Calculated properties

| Crystal | Symmetry | Case | Functional | Result | measured |
|---|---|---|---|---|---|
| AlSrSiN3 | P21, No. 4 | - | r2SCAN+rVV10 | shear modulus 102 GPa; Young's modulus 256 GPa | - |
| Cu2SrSe2 | P-3m1, No. 164 | - | AFQMC on cohesion (with the RPA's size correction) | cohesive energy by AFQMC 3.79 eV per atom; share of the cohesive energy that comes from correlation 42 % | - |
| Ba5B3O9Br | C2221, No. 20 | gap: HSE06, wavelength: 589, thickness: 500 | r2SCAN with independent particles and HSE06's gap, at long wavelengths | long-wave refractive index by independent particles 1.76; long-wave birefringence by independent particles 0.007 | - |
| Al4SrBaO8 | Imm2, No. 44 | - | DFT-r2SCAN | magnetic moment 0.0 μB per atom | - |
| HfCa2O4 | Pbam, No. 55 | (101)-oriented surface | DFT-r2SCAN | surface energy 1.2 J/m² | - |
| Mn4LaSi2 | P42/mnm, No. 136 | - | DFT-r2SCAN | magnetic moment 0.0 μB per atom | - |
| Rb2LaNb2O7 | Cmcm | (100) surface | DFT-r2SCAN | work function 1.7 eV | - |
| CoMnB | Fmmm, No. 69 | - | r2SCAN+DMFT at 600 K with a fixed double counting | magnetic ions' share of the states at the poorer edge of the gap by DMFT, taken as 0 if there is no gap or a wide band sets it 0.00 % | - |
| dicesium trisulfide | Cmc21, No. 36 | (110)-oriented surface | DFT-r2SCAN | ionization energy 3.5 eV | - |
| manganese bismuth telluride | R-3m, No. 166 | - | r2SCAN+rVV10 | magnetic moment 0.0 μB per atom | - |
| Ti3ScN4 | C2/m, No. 12 | - | DFT-r2SCAN | formation energy -2.0 eV per atom | - |
| Pt3YGe | P4mm, No. 99 | - | DFT-r2SCAN | magnetic moment 0.0 μB per atom | - |
| AlMgBO4 | Pnma, No. 62 | - | r2SCAN+rVV10 | shear modulus 124 GPa; Young's modulus 304 GPa | - |
| MnNbP | Pnma, No. 62 | - | DFT-r2SCAN | shear modulus 119 GPa; Young's modulus 293 GPa | - |
| SrNaAs | P-62m, No. 189 | - | DFT-r2SCAN | bulk modulus 37 GPa | - |
| RuLuGe2 | Pbam, No. 55 | - | r2SCAN+DMFT at 600 K with a fixed double counting, paramagnetic | paramagnet's gap by DMFT 0.0 eV; mass enhancement by DMFT 1.07; electronic heat capacity coefficient γ by DMFT, per formula unit 3.2 mJ/(mol K²); instantaneous local moment by DMFT 1.465 μB; lasting local moment by DMFT 0.05 μB | - |
| MoSi2-type Al2Os | - | - | DFT-HSE06 | calculated band gap 1.0 eV | - |
| Mn2PrSi2 | I4/mmm, No. 139 | (105)-oriented surface | DFT-r2SCAN | surface energy 1.4 J/m² | - |
| Mg3ZnO4 | Cm | - | DFT-r2SCAN | density 3.56 g/cm³; energy above competing phases 82 meV/atom; cohesive energy 4.80 eV/atom | - |
| CaLa2CoO6 | P21/c | - | r2SCAN+rVV10 | bulk modulus 155 GPa | - |
| Zr2S3 | C2/m, No. 12 | (010)-oriented surface | DFT-PBEsol | surface energy 0.8 J/m² | - |
| SnAl4O7 | Pmn21, No. 31 | - | DFT-HSE06 | calculated band gap 4.7 eV | - |
| InGd3O6 | Ia-3, No. 206 | - | DFT-r2SCAN | bulk modulus 144 GPa | - |
| chalcopyrite silver aluminium telluride | - | - | DFT-HSE06 | formation energy -0.5 eV per atom | - |
| CaCo2Si2 | I4/mmm | - | DFT-r2SCAN | mean linear thermal expansion at 300 K in the full quasi-harmonic approximation by r2SCAN 10.5 10⁻⁶/K; share of the positive part of the expansion at 300 K that modes with a negative Grüneisen parameter cancel, by r2SCAN 0.00 % | - |
| sulvanite-type Cu3VTe4 | P-43m | - | the RPA on a reaction (on r2SCAN's orbitals) | energy given off on taking up O2 by the RPA 5.67 eV per molecule | - |
| calcite-type magnesium carbonate | - | - | the RPA on formation and cohesion (on r2SCAN's orbitals) | cohesive energy by the RPA 5.41 eV per atom; formation energy by the RPA -2.24 eV per atom | cohesive energy = 2707.7 kJ/mol (298.15 K, atomisation enthalpy at 298 K), formation enthalpy = -1095.8 kJ/mol (298 K) |
| AgSrAs | P63/mmc, No. 194 | - | DFT-HSE06 | calculated least direct gap 0.36 eV | - |
| YBiO4 | P2/c | (110) surface | DFT-r2SCAN | surface energy 1.0 J/m² | - |
| Y2CSe | R-3m, No. 166 | - | DFT-r2SCAN | formation energy -1.4 eV per atom | - |
| Ba2Cu2O3 | C2/m | (201) surface | DFT-r2SCAN | surface energy 0.6 J/m² | - |
| Ta2LaNa2O7 | I4/mmm, No. 139 | - | DFT-r2SCAN | formation energy -2.9 eV per atom | - |